According to DFT-PBEsol, LiZnP (space group F-43m) (at 12 GPa) has a bulk modulus of 118 GPa.